Computed values

According to PET-OMAD-S (machine-learned potential), TaRu3 [Pm-3m] has a cell volume per atom of 14 Å³/atom. At the revTPSS level, Cd₄Mg₂S₃Se₃ [P3̄m1] (remark: doubtful) shows a near-Fermi-level density of states (DOS, window half-width ≈ 0.4 eV) of 0.055 states/eV per atom. According to MACE-MPA-0 (machine-learned potential), CsRb₆Na₅O₁₂ [Pmm2] has a heat of formation of -1.1 eV per atom. At the GGA-PBE level, the VW₂Si₆(001) surface [Fmmm] (film thickness 13.6 Å) shows an electron work function of 4.3 eV. At the LAK level, MgGeAsP [I212121] (remark: doubtful: it includes the strain energy of another functional's geometry) shows an alloy formation enthalpy from the I4̄2d parent compounds MgGeP₂ and MgGeAs₂ of 6.942 meV atom⁻¹. Experimentally, SrF2 (Fm-3m) has an ionisation energy of 10.96 eV (printed as work function, Fermi energy plus half the gap). According to GGA-PBE, a (111)-oriented surface of strontiofluorite (strontium fluoride) (film thickness 10.1 Å) has a VBM depth below vacuum of 7.7 eV. In the lab, Ru (hcp, P63/mmc) shows a density of 12.3 g/cm³ (293 K). At the GGA-PBE level, fcc ruthenium shows a cell length a of 3.809 angstrom, a volumetric mass density of 12.15 g/cc, an avg. NN distance r_NN of 2.693 angstrom and a smallest interatomic separation of 2.693 angstrom. According to LDA, the Ti₄CN₃(112̄0) surface [R3̄m] (film thickness 7.5 Å) has a near-Fermi-level density of states (DOS, window half-width ≈ 0.2 eV) of 0.401 states/eV per atom. At the MS2 level, the IrCoSi₂(100) surface [P2₁] (film thickness 9.1 Å) shows an electron work function of 4.8 eV. As measured, MnS (α, Fm-3m) has an ordered moment of 5 μB (for Mn, 4.2 K). At the LDA level, manganese sulfide [Fm3̄m] shows a near-Fermi-level density of states (DOS, window half-width ≈ 0.4 eV) of 0.830 states/eV per atom, a spin polarization around the Fermi energy of -30.77 % and a largest atomic spin magnetic moment of 3.024 μB. According to r²SCAN, a neutral Zr antisite on the Nb site (ZrNb) in Zr₂NbMoN₄ [Pmm2] (32-atom host supercell) has a near-Fermi-level density of states (DOS, window half-width ≈ 0.4 eV) of 0.370 states/eV per atom. According to GGA-PBEsol, a vanadium-on-Cr substitution in Cr₃Ga [Pm3̄n] (1 of 24 replaced) has a near-Fermi-level density of states (DOS, window half-width ≈ 0.4 eV) of 0.640 states/eV per atom. According to GGA-PBEsol, a Pd-on-Ni substitution (PdNi) in FeCoPtNi [Pmmm] (x_Pd = 12.5%) has a cell length a of 3.607 angstrom, a b-axis lattice constant of 3.630 angstrom, a unit-cell parameter c of 3.684 angstrom, a ⟨d⟩ from the doped site to its 12 NNs of 2.618 angstrom and a relative change in mean atomic volume of 1.270 %. At the GGA-PBEsol level, TiTa₂NbC₄ [R3m] shows a near-Fermi-level density of states (DOS, window half-width ≈ 0.4 eV) of 0.320 states/eV per atom. At the r²SCAN level, a neutral S antisite on the Ge site (SGe) in a sheet of germanium monosulfide (32-atom host supercell) (remark: doubtful) shows an electron affinity (EA) of 3.5 eV. According to MACE-MPA-0 (machine-learned potential), a neutral Na antisite on the Te site (NaTe) in antifluorite sodium telluride (Te-rich limit, 24-atom supercell) has a defect formation energy of 5.5 eV. According to LDA, a freestanding sheet of BiSbS₃ [Cm] (2-layer) has a calculated E_gap of 0.5 eV. According to GGA-PBEsol, the In₂Sn(010) surface [C2/m] (film thickness 6.7 Å) has a calculated E_gap of 0.0 eV. At the GGA-PBE level, the HfTaSi(010) surface [Ima2] (film thickness 12.6 Å) shows an electron work function of 3.5 eV. According to GGA-PBE, Ni₂InSb [Pmn2₁] has a cell volume per atom of 17 Å³/atom. At the B3LYP level, Hf2Sn2Se3S5 [Cm] (remark: doubtful: it includes the strain energy of another functional's geometry) shows an alloy formation enthalpy from the Cm parent compounds Sn₄Se₃S₅ and Hf₄Se₃S₅ of 32.00 meV atom⁻¹. When SiO2 (amorphous) is measured, the ionisation energy is 9.4 eV. At the HSE level, the α-cristobalite silica(100) surface (film thickness 10.2 Å) shows a VBM depth below vacuum of 8.3 eV. At the GGA-PBEsol level, SrCaOsH₆ [F4̄3m] shows an average high-frequency dielectric constant of 4.595, a directionally averaged long-wavelength refractive index of 2.143 and a Δn (n_e − n_o) of 0.000. According to GGA-PBE, Cr substituting for Re in ReFe3 [P63/mmc] (1 in 6) has a cell length a of 5.065 angstrom, a unit-cell parameter c of 4.039 angstrom, a ⟨d⟩ from the doped site to its 12 NNs of 2.501 angstrom and a relative change in mean atomic volume of -0.984 %. According to GGA-PBEsol, a neutral Sc vacancy in SrSc2ZrO6 [Pmc21] (40-atom cell) (remark: doubtful) has a total spin moment per cell of 3 μB. At the HSE06@PBE level, the LaSi₂TaO₈(100) surface [I4̄m2] (film thickness 3.4 Å) shows a VBM depth below vacuum of 7.9 eV. According to GGA-PBEsol, BaSrTiNbO₆ [F4̄3m] has a cell volume per atom of 13 Å³/atom. According to GGA-PBEsol, a neutral Cu vacancy defect (VCu) (site 2 of 2) in copper thiophosphate [Pmn2₁] (32-atom host supercell) has a calculated largest spacing between adjacent energy levels near the Fermi level of 1.137 eV and a calculated gap between the highest occupied and lowest unoccupied levels of 0.000 eV. According to GGA-PBEsol, the aluminum thiophosphate(100) surface [I4̄] (film thickness 5.5 Å) has an avg. NN distance r_NN of 2.086 angstrom, a film thickness (nucleus to nucleus) of 5.774 angstrom and a smallest interatomic separation of 2.053 angstrom. At the GGA-PBE level, Ga₂InAlO₆ [Cm] shows a heat of formation of -2.1 eV per atom. At the SCAN level, Nb₂Mo₃W [P3m1] shows a near-Fermi-level density of states (DOS, window half-width ≈ 0.4 eV) of 0.526 states/eV per atom. According to GGA-PBE, TaRuN [P4/nmm] has a cell length a of 3.023 angstrom and a unit-cell parameter c of 7.981 angstrom.